We ran r²SCAN on orthorhombic HfIrZn in Cmcm, #63 and found that its interband ε2 (3 eV) is 11 and its interband ε2 (5 eV) is 12.
When tetragonal Sc3MnRh4 in P4/mmm, #123 is calculated with r²SCAN, the volume is 15.9 Å³ per atom.
When 119Sn Mössbauer spectroscopy of monoclinic YAgSnS3 in C2/m, #12 is calculated with r²SCAN, the isomer shift against CaSnO3 or SnO2 (Sn) is 4.03 mm/s, the quadrupole splitting (Sn) is -0.56 mm/s, the field gradient Vzz (Sn) is 6.59 ×10²¹ V/m² and the field gradient's asymmetry (Sn) is 0.32.
We ran r²SCAN on tetragonal cerium dicarbide in I4/mmm, #139 and found that its states at the Fermi level is 0.66 per eV per atom.